{"formula": "bare (0001) face of ruthenium", "case": "(2,4-dimethylpentadienyl)(ethylcyclopentadienyl)ruthenium adsorbed on a full inhibitor layer of (dimethylamino)trimethylsilane (bound by SiMe3(NMe2) → SiC5H14N* + ½ H2; 1.9 per nm²), 1.57 nm² supercell", "xc": "optB88-vdW//r2SCAN+rVV10", "remark": "not checked against measurements", "molecular adsorption energy (negative if bound) [eV]": -0.84}
{"formula": "bare, unpassivated (110) RuAl", "case": "C atom (bonded to 3 H and N) of intact adsorbed HNEtMe, surface coverage 1.00 nm⁻²", "xc": "RPBE ΔSCF on r2SCAN+rVV10 geometries", "remark": "its lab check passed, but had no case like this", "EB(C 1s) (EF = 0, calibrated to one experimental line) [eV]": 285.75}
{"formula": "the reaction Ir(acac)3* → Ir(CH3C(O)CC(CH3)O)(acac)2* + H* on Ir(111) precovered with 15.5 Si per nm²", "case": "1.61 nm² cell, acac: acetylacetonate", "xc": "rev-vdW-DF2", "remark": "this method missed its lab check on clean surfaces' barriers", "transition-state energy relative to the adsorbed reactant [eV]": 0.62, "Ea,app (from the gas-phase reactant) [eV]": -0.08}
{"formula": "amorphous SiO2 with 4.1 OH per nm²", "case": "(cyclopentadienyl)indium adsorbed on a full inhibitor layer of (dimethylamino)trimethylsilane (bound by SiMe3(NMe2) + H* → SiC3H9* + C2H7N; 2.8 per nm²), less one molecule per cell,, 1.45 nm² cell, gas at 10 Pa", "xc": "transition-state theory on optB88-vdW//r2SCAN+rVV10", "remark": "not checked against measurements; one patch of a glass that a learned potential made; the slab has a lower form; with estimated vibrations", "common logarithm of the fraction of sites occupied by the intact molecule at equilibrium at 250 °C, disregarding reactions": -5.7}
{"formula": "rutile TiO2 with 1 Y for Ti and 1 interstitial H in 16 formula units", "case": "lowest arrangement found, stress-free, space group P1, the ideal rutile cell's axes a ≤ b, single domain at 0 K and fixed strain", "xc": "GGA-PBEsol", "remark": "the same calculation in r2SCAN+rVV10 missed its lab check; the rutile cell can't hold a distortion that may lower it; seems to include a switch that may be irreversible; the cell is polar, so this may be a frozen ferroelectric's response; undoped rutile TiO2 comes out much too soft", "effective dielectric constant along the c axis over a ±1 MV/cm field range": 340, "change in c-axis polarization on applying 1 MV/cm along c with the stiffer polarity [μC/cm²]": 17.81, "electrostatic energy density stored under a c-axis field of 1 MV/cm in the stiffer sense [J/cm³]": 7.50, "induced polarization P_ind at E = 1 MV/cm (along c, softer polarity) [μC/cm²]": 42.23, "capacitive energy density at a c-axis field of 1 MV/cm (dielectrically softer polarity) [J/cm³]": 15.19}
{"formula": "near-interfacial V_O in an amorphous ZrO2/Al2O3 bilayer, both layers amorphous", "case": "1.8 Å into a-ZrO2 from interface 1, 4 Zr neighbors (EF = E_VBM of a-ZrO2, μ set by O2 molecules)", "xc": "HISS", "remark": "one site in one model; not checked against measurements", "formation energy, charge state +1 [eV]": 0.77, "formation energy, charge state 0 [eV]": 6.05}
{"formula": "I-doped ZnO (P63mc, 2.78% of O sites substituted, 1.2×10²¹ cm⁻³)", "case": "neutral dopants in a periodic supercell, undoped r2SCAN lattice parameters, without SOC", "xc": "HSE06 on r2SCAN geometries", "remark": "this method missed its lab check", "Burstein–Moss shift ΔEBM (undoped host, rigid bands, same electron concentration) [eV]": 1.320, "optical effective mass m*_opt from rigidly filling the undoped host's conduction band with as many electrons [m_0]": 0.447, "unscreened plasma energy of the undoped host in the rigid-band approximation at the same electron concentration [eV]": 1.90}
{"formula": "the gas-phase dissociative ionization e⁻ + mmp → CH3OCH2C(O)CH3 + CH3⁺ + 2 e⁻", "case": "parent molecule: 1-methoxy-2-methyl-2-propoxyl radical", "xc": "r2SCAN-D4//ωB97X-D3(BJ)", "remark": "not checked against measurements", "thermodynamic threshold energy at 0 K [eV]": 10.40}